| formula | symmetry | system | method | result |
|---|---|---|---|---|
| cubic Sr₆In₂O | Fm3̄m, cubic | uniaxial strain ∥ [111]: +1%, transverse dimensions constant | r²SCAN | density of states within about 0.2 eV of the Fermi level 1.124 states/eV per atom; energy relative to the unstrained cell 0.605 meV/atom; uniaxial stress, positive in tension 0.580 GPa |
| La4NiPdN4 | Cmmm | - | PET-OMat-S (machine-learned potential) | volume 17.6 Å³/atom |